Calculated properties

r2SCAN+rVV10 run on a-SiO2 (4.1 OH/nm²), reaction Ru(chd)(CO)3 → Ru(chd)(CO)2* + CO (Ru(chd)(CO)3 = tricarbonyl(1,3-cyclohexadiene)ruthenium) at a full inhibitor layer of bis(dimethylamino)dimethylsilane (bound by SiMe2(NMe2)2 + H* → SiC4H12N* + C2H7N; 2.1 per nm²), 1.45 nm² supercell (remark: one patch of a glass that a learned potential made; the slab has a lower form) finished: d(Ru–O) of the reacting pair at the TS = 2.90 Å, d(Ru–C) of the reacting pair at the TS = 3.07 Å